Simulation summary

Compound & Symmetry & Case & Theory & Workfunction [eV] \\
\hline
(0001) Al1 La1 Si2 surface & P$\bar{3}$m1, No. 164 & Al termination above Si & r2SCAN meta-GGA & 4.31 \\